DFT results

At the DFT (PBEsol) level, Ir6Zn3ZrAl2 (Immm) shows a volume of 14.0 Å^3/atom.
According to PBEsol+DMFT, La2YTi (Pmmm) has a calculated band-gap energy of 0.00 eV.